compound; case; theory; remark; result
hydrogen-terminated silicon (111) surface (one H per topmost atom) after replacing 2.6 hydrogen atoms per square nanometer with chlorine; recoil ejection of Cl from the surface, T = 0 K, cell area A = 1.15 nm², outward recoil ⊥ surface, outermost Cl bound to 1 surface Si; r2SCAN molecular dynamics; not checked against measurements; "estimated residual outward kinetic energy of Cl after escape, for a recoil energy of 4.929 eV 0.16 eV; estimated residual outward kinetic energy of Cl after escape, for a recoil energy of 6.103 eV 1.52 eV"
Cl/SiO2(101) (α-cristobalite, Cl coverage 4.9 nm⁻²); recoil ejection of Cl from the surface, T = 0 K, cell area A = 1.63 nm², outward recoil ⊥ surface, outermost Cl bound to 1 surface Si; r2SCAN molecular dynamics; not checked against measurements; "estimated residual outward kinetic energy of Cl after escape, for a recoil energy of 5.918 eV 0.07 eV; estimated residual outward kinetic energy of Cl after escape, for a recoil energy of 6.243 eV 0.43 eV; estimated residual outward kinetic energy of Cl after escape, for a recoil energy of 7.322 eV 1.52 eV"
copper (100) (clean starting surface, added chlorine coverage 3.9 nm⁻²); recoil ejection of Cl from the surface, PKA: outermost Cl with 4 Cl–Cu bonds to the surface, direction: outward normal, cell: 1.01 nm², temperature: 0 K; r2SCAN molecular dynamics; "not checked against measurements; the fragment may still share charge with the slab where its flight was stopped"; estimated residual outward kinetic energy of Cl after escape, for a recoil energy of 3.758 eV 0.13 eV
initially bare TiN(100), then modified (N replaced by 3 Cl: 1.4 per nm²); recoil ejection of Cl from the surface, T = 0 K, cell area A = 0.71 nm², outward recoil ⊥ surface, outermost Cl bound to 1 surface Ti; r2SCAN molecular dynamics; not checked against measurements; estimated residual outward kinetic energy of Cl after escape, for a recoil energy of 6.292 eV 2.03 eV